Calculated properties

| Compound | Symmetry | Theory | B0 [GPa] |
|---|---|---|---|
| rhombohedral Zn₂Cu₃Ge | R-3m, #166 | PBEsol | 124 |
| rhombohedral CaHgO₂ | R-3m, #166 | PET-OMAD-S (machine-learned potential) | 74 |